Calculated properties

Compound	System	Method	Remark	X-ray absorption onset E_onset at the O K edge (0.25 Mb criterion) [eV]	Center of gravity of the O K-edge absorption from 528 to 548 eV [eV]	E_peak (O K-edge XAS, peak 1 of 3) [eV]	Energy position of oxygen K-edge XANES peak 2 of 3 [eV]	O K-edge absorption peak energy (3rd of 3 peaks) [eV]
low-density non-crystalline InGaZnO4 (mass density 5.24 g/cm³)	O atom (neighbours Ga at 1.85 Å (which has 4 O), Ga at 1.93 Å (5 O), Zn at 2.12 Å (4 O), In at 2.25 Å (6 O); 3.6 Å from the defect) at an O vacancy (charge 0; the missing O was bonded to 2 In and 1 Ga; nearest metals In at 1.7 Å, In at 1.8 Å, Ga at 2.2 Å, Ga at 2.9 Å and In at 3.4 Å), 1 eV smearing, energy calibration from the experimental ZnO peak position	r2SCAN with half a core hole	such values missed their lab check; a learned potential made the glass	532.28	539.19	534.2	538.2	540.5